Computed values

- CrPSe [P2₁3]: DFT (r2SCAN) Se-site Vzz 26.9 ×10²¹ V/m², η of the EFG at Se 0.00
- AlHfRu₂ [P4/mmm]: DFT (r2SCAN) Ru-site Vzz -2.14 ×10²¹ V/m², η of the EFG at Ru 0.00, Ru quadrupolar coupling magnitude 23.8 MHz, highest NQR transition frequency for Ru 7.15 MHz, Hf-site Vzz -0.82 ×10²¹ V/m², η of the EFG at Hf 0.00
- AgCaF₄ [I4₁/a]: DFT (r2SCAN) number of electrons in occupied 4d states per Ag atom 9.3, VBM-referenced center of mass of the occupied Ag 4d partial DOS -2.26 eV, number of electrons in occupied 2p states per F atom 5.7, VBM-referenced center of mass of the occupied F 2p partial DOS -2.54 eV
- Ge₂Pt₇Sc [I4/mmm]: DFT (r2SCAN) dNN(Pt–Ge) 2.50 Å, closest Pt–Pt contact distance 2.83 Å, dNN(Sc–Pt) 2.83 Å